Calculated properties

DFT-HSE06 run on rutile TiO₂ in P4₂/mnm, W on the Ti site (WTi), charge 0, spin 1, about Cs symmetry, nucleus: O with 2 Ti at 1.96 to 2.02 Å and 1 W at 1.98 Å, 3.47 Å from the atom with the most spin, mean of 2 alike finished: smallest-magnitude principal value of the ¹⁷O hyperfine tensor = 4.20 MHz, oxygen-17 hyperfine interaction tensor eigenvalue with the middle absolute value = 4.29 MHz, largest-magnitude principal value of the ¹⁷O hyperfine tensor = -5.70 MHz, core-polarization contribution to the ¹⁷O isotropic hyperfine coupling constant = 1.33 MHz
r2SCAN+rVV10 + harmonic transition-state theory on rescaled rev-vdW-DF2 geometries and vibrations run on outward N migration at the mixed Mo/Si termination of tetragonal MoSi₂(110), the most weakly bound atom of an adsorbed layer of 5.6 N atoms/nm² (3 per cell), with the others left on the surface, from its most stable site 2.15 to 4.3 Å deep to that up to 2.15 Å deep (remark: not checked against measurements) finished: log10 k (k in s⁻¹) at 200 °C = 7.3, log10 k (k in s⁻¹) at 300 °C = 8.3, log10 k (k in s⁻¹) at 400 °C = 9.1
DD-PBE0 on HSE06 geometries run on cubic GaP, vacancy–Si defect pair (VGa–SiGa), charge +1, spin 3/2, about Cs symmetry, nucleus: P with 3 Ga at 2.35 to 2.36 Å, with the most spin (remark: the ground state is unsure) finished: Voronoi spin population of the atom = 0.618 electrons
r2SCAN+rVV10//rev-vdW-DF2 run on Ir(cyclo[C(CHCH₃)CHCHCHCH])* → Ir* + cyclo[C(CHCH₃)CHCHCHCH]* on the Ir(111) surface bearing 3.9 N per nm², 1.03 nm² cell (remark: this method puts whole depositions too far uphill) finished: Δ_rE for separately adsorbed species = 0.43 eV